| Crystal | Symmetry | Theory | Remark | Result |
|---|---|---|---|---|
| amorphous SiO2/HfO2 with an oxide layer of 75% P and 25% Nb | - | r2SCAN | a learned potential made the glass | additional thickness 3.74 angstrom; E$_{form}$ per cation w.r.t. crystalline oxide -0.552 eV |
| P63/mmc C(0001) on P63/mmc Ti2AlC(0001) | - | r2SCAN+rVV10 | - | work of separation W$_{sep}$ 2.24 J/m^2; d$_{min}$ (film–substrate) 2.20 angstrom; contact potential difference Φ(C) − Φ(Ti$_{2}$AlC) -0.632 eV |
| Fm$\bar{3}$m Ag(100)/I4/mmm La$_{2}$O$_{2}$Te(101) contact, lattice match 3 | - | r2SCAN+rVV10 with HSE06 band edges | this method failed a lab check: a barrier's change between two metals on one substrate | electron barrier height 1.93 eV; hole barrier height 0.691 eV |
| P6/mmm YGa$_{2}$(11$\bar{2}$0)/P2$_{1}$/c Bi$_{2}$O$_{3}$(10$\bar{1}$) contact | - | r2SCAN+rVV10 with HSE06 band edges | this method failed a lab check: a barrier's change between two metals on one substrate | electron barrier height 1.54 eV; hole barrier height 1.52 eV |
| I4/mmm Ca4As2O(101) on R-3m RbHoS2(11-20), fit 2 | - | r2SCAN+rVV10 with HSE06 band edges | 4f levels left out | valence-band offset (Ca$_{4}$As$_{2}$O minus RbHoS$_{2}$) 1.79 eV; conduction-band offset (Ca$_{4}$As$_{2}$O minus RbHoS$_{2}$) 0.497 eV |
| Fm$\bar{3}$m Al(111)/R$\bar{3}$m RbYS$_{2}$(10$\bar{1}$4) contact | - | r2SCAN+rVV10 with HSE06 band edges | this method failed a lab check: a barrier's change between two metals on one substrate | electron barrier height 0.836 eV; hole barrier height 2.39 eV |
| I4$_{1}$md TaAs(101)/P6$_{3}$mc BeO(11$\bar{2}$0) contact | - | r2SCAN+rVV10 with HSE06 band edges | this method failed a lab check: a barrier's change between two metals on one substrate | electron barrier height 4.99 eV; hole barrier height 4.61 eV |
| Fm$\bar{3}$m CoSi$_{2}$(111)/P2$_{1}$/m Ir$_{4}$Si$_{5}$(10$\bar{1}$) interface | - | r2SCAN+rVV10 | - | work of separation W$_{sep}$ 3.03 J/m^2; d$_{min}$ (film–substrate) 2.22 angstrom; contact potential difference Φ(CoSi$_{2}$) − Φ(Ir$_{4}$Si$_{5}$) 0.601 eV |
| zircon GdVO$_{4}$ | - | r2SCAN | - | net spin moment 0.00 Bohr magnetons per atom |
| Ti$_{3}$N$_{2}$ | R$\bar{3}$c, no. 167 | r2SCAN | - | shear modulus G 143 GPa; Young's modulus E 359 GPa |
| P6$_{3}$/mmc Pt$_{2}$B(10$\bar{1}$0)/Cm ScAl$_{3}$N$_{4}$(010) [wurtzite (11-20)] interface | - | r2SCAN+rVV10 | - | d$_{min}$ (film–substrate) 1.43 angstrom; interfacial dipole energy 2.14 eV |
| Ir(111)/berlinite-type GaPO$_{4}$(01$\bar{1}$2) stack | - | r2SCAN+rVV10 | this method failed a lab check: a work of adhesion's change between two substrates | work of separation W$_{sep}$ 1.08 J/m^2; W$_{adh}$ (upper limit 2 × metal surface energy) 1.08 J/m^2; angle of contact 129 ° |